DFT results

We ran ωB97M-V//ωB97X-D3(BJ) on the gas-phase fragmentation [Cu(NH3)]⁺ → Cu⁺ + NH3 (remark: not checked against measurements) and found that its dissociation energy at 0 K is 2.53 eV.
When Ga-doped rutile TiO2 with 1 Ga replacing Ti and 1 interstitial H per 16 formula units (lowest arrangement found, stress-free, space group P1, the ideal rutile cell's axes a ≤ b, single domain at 0 K and fixed strain) is calculated with LDA (remark: the same calculation in r2SCAN+rVV10 missed its lab check; the rutile cell can't hold a distortion that may lower it; functionals disagree over twofold along one direction; undoped rutile TiO2 comes out much too soft), the orientationally averaged static dielectric constant is 158, the static dielectric tensor component ε_aa is 108, the static permittivity ε_b is 135 and the total (ionic + electronic) dielectric constant in the c direction is 231.
When the 180-degree domain wall lying in (010) in ferroelectric Pca21 Hf0.875Ti0.125O2 (with the tetragonal pattern kept and the polar layers in register, one random arrangement of 216 sites) is calculated with PBEsol on r2SCAN+rVV10 geometries (remark: not checked against measurements), the DW energy is 286 mJ/m² and the mean barrier for the wall to move one step, held flat (with oxygen staying in its cation tetrahedron) is 87 mJ/m².
When gaseous TaCl2Br⁺ (doublet, cation of: bromodichlorotantalum) is calculated with ωB97X-D3(BJ), the Hirshfeld charge of the tantalum atom is 0.78 e, the Hirshfeld atomic charge of each Cl is 0.05 e, the Hirshfeld charge of the bromine atom is 0.12 e, the Hirshfeld spin population on the Ta atom is 0.99, the integrated spin density on each Cl atom (Hirshfeld partitioning) is 0.00 and the Hirshfeld spin population on the Br atom is 0.00.
We ran a collision-limit estimate on ωB97M-V//PBE0-D3(BJ) with Lindemann falloff on the gas-phase reaction BH2OCH(CH2N(CH3)2)(CH3) → BH2OCH(CH2NCH3)(CH3) + CH3 (remark: not checked against measurements) and found that its log k upper limit (base 10, k in s⁻¹) at 300 °C and 100 Pa N2 is -7.5.
When the reaction [C10H22Si]H* + RuO4 → [C10H22Si]ORuO2(OH)* at a full inhibitor layer of (dimethylamino)dimethyl(octyl)silane (bound by SiMe2(nOct)(NMe2) + H* → SiC10H23* + C2H7N; 0.7 per nm²) on methylated amorphous SiO2 (a model of SiOCH), with 2.8 Si-CH3 and 1.4 OH per nm² (1.45 nm² cell) is calculated with HSE06-D3(BJ)//r2SCAN+rVV10 (remark: not checked against measurements; its electronic state is in doubt; one patch of a glass that a learned potential made; the slab may have a lower form), the transition-state level, with the zero of energy at the separated reactants is 0.45 eV and the ΔE‡ (from the adsorbed state) is 0.91 eV.
When an In atom (neighbours O at 2.07, 2.09, 2.11, 2.18 and 2.44 Å; nearest metal Ga at 3.12 Å; 2.35 Å from the defect) at an O vacancy (charge +1; the missing O was bonded to 2 In and 1 Ga; nearest metals Ga at 1.7 Å, In at 2.0 Å, In at 2.3 Å, Ga at 3.4 Å and Ga at 3.4 Å) in amorphous In-Ga mixed oxide with a molar In-to-Ga ratio of 1:2 is calculated with LAK on r2SCAN geometries (remark: not checked against measurements; a learned potential made the glass; the isotropic part lacks core polarization; this form is never the stable one in HSE06), the ¹¹⁵In hyperfine tensor average (A_xx + A_yy + A_zz)/3 is 62.0 MHz, the smallest-magnitude principal value of the ¹¹⁵In hyperfine tensor is 57.0 MHz, the principal ¹¹⁵In hyperfine coupling constant of intermediate magnitude is 59.0 MHz and the ¹¹⁵In hyperfine coupling tensor principal component (largest in magnitude) is 70.0 MHz.
We ran r2SCAN with HSE06 band edges on an Au_Zr center in HfZrO4 in Cmmm (in the growth that favours it most, with chemical potentials relative to the elements of 0 eV for Au and -9.04 eV for Zr) (remark: the host itself is unstable; the chemical potentials are unsure; not checked against measurements) and found that its defect formation energy of the +1 charge state for E_F at the valence band edge is 1.50 eV, its defect formation energy of the 0 charge state for E_F at the valence band edge is 3.31 eV, its defect formation energy of the -1 charge state for E_F at the valence band edge is 5.19 eV, its defect formation energy of the -2 charge state for E_F at the valence band edge is 7.98 eV, its defect formation energy of the -3 charge state for E_F at the valence band edge is 11.26 eV and its defect formation energy at mid-gap is 2.54 eV.
We ran LAK on r2SCAN geometries on an O atom (bonded to 2 In and 2 Zn at 1.95 to 2.19 Å) in amorphous In-Zn mixed oxide with a molar In-to-Zn ratio of 5:1 (defect-free, quenched sample 2) (remark: such values missed their lab check; a learned potential made the glass) and found that its C_Q(¹⁷O) is 2.04 MHz.
We ran r²SCAN on H diffusion along the Σ3 (111)[1-10] symmetric tilt grain boundary in bcc Mo (remark: this method missed its lab check) and found that its activation energy for migration of interstitial H along [1-10] is 0.58 eV and its activation energy for migration of interstitial H along [11-2] is 0.59 eV.
When interstitial C at the coincidence interface of NiAl(110) with Ru(0001) (one solute atom per 0.93 nm², matched at 8:15 surface cells, rotated by 30°, Ru strained by -0.2% and -2.2%) is calculated with PBEsol (remark: not checked against measurements; an idealized interface, with no sites tried inside the Ru), the segregation energy of the most favorable segregation site, with respect to an interstitial site in bulk NiAl (negative for binding) is -2.41 eV.
When an O atom (bonded to 2 Ga and 1 Zn; 3.96 Å from the defect) at an O vacancy (charge +2; the missing O was bonded to 1 In, 1 Ga and 2 Zn; nearest metals In at 2.4 Å, Zn at 2.5 Å, Zn at 2.8 Å, Ga at 3.0 Å and Ga at 3.3 Å) in amorphous multicomponent oxide with In, Ga and Zn cations in a mole ratio of 1:3:2 is calculated with LAK on r2SCAN geometries (remark: such values missed their lab check; a learned potential made the glass), the C_Q(¹⁷O) is 5.57 MHz.
When H on O's site in ZnInGaO4 in R3m (ordered model, (1 Ga + 3 Zn)-coordinated O site, charge +1, no free-carrier scattering, averaged over directions) is calculated with r2SCAN + T-matrix and Boltzmann transport (remark: this method missed its lab check on dopants that give free carriers; the defect's scattering is probably a little low; the real, disordered material conducts heat much less well), the defect concentration for a 10% reduction in lattice thermal conductivity at 300 K is 4.3e+19 per cm³.
When a Fe_Ti center in rutile TiO2 in P4_2/mnm (charge +1, spin 3/2, about C2v symmetry) is calculated with DD-PBE0 on HSE06 geometries (remark: this charge is never the stable one; the ground state is unsure), the total iron spin population is 2.54 electrons, the total oxygen spin population is 0.45 electrons and the total titanium spin population is 0.01 electrons.
When the (Ge_Si–Co_i) defect complex in diamond cubic Si in Fd-3m (charge +1, spin 1, about C2v symmetry, nucleus: Ge with 4 Si at 2.39 to 2.43 Å and 1 Co at 2.77 Å, part of the defect, 2.77 Å from the atom with the most spin) is calculated with DD-PBE0 on HSE06 geometries (remark: the isotropic part lacks core polarization), the isotropic component of the germanium-73 hyperfine tensor is -3.82 MHz and the uniaxial part (A∥ − A_iso)/2 of the Ge-73 hyperfine tensor is 0.34 MHz.
We ran rev-vdW-DF2 on a 5-layer stack of BN in Ab Bc Ab Bc Ca stacking (sites lettered from the bottom, anions in capitals) (remark: not checked against measurements) and found that its valence band edge referenced to the upper vacuum level is -5.762 eV and its vacuum-aligned CBM (top-side vacuum reference) is -1.580 eV.